1. Au₂V₃Nb (space group Amm2): optB88-vdW (remark: doubtful: it includes the strain energy of another functional's geometry) enthalpy of mixing ΔH_mix from the Fmmm end members Nb₂Au and V₂Au 15.03 meV atom⁻¹